Calculations on an O atom (bonded to 2 Ga and 1 Zn; 2.59 Å from the defect) at interstitial H (charge -1; as H on metal; nearest metals Ga at 1.5 Å, Ga at 2.6 Å, Ga at 2.8 Å, Ga at 3.1 Å and Zn at 3.1 Å) in amorphous gallium zinc oxide with an atomic Ga:Zn ratio of 2:1 with r²SCAN (remark: such values missed their lab check; a learned potential made the glass; usually not the lowest form at this charge; includes a lasting rearrangement of the glass) yield a ¹⁷O NMR quadrupolar coupling parameter C_Q of 5.78 MHz and an EFG asymmetry parameter η of 0.57.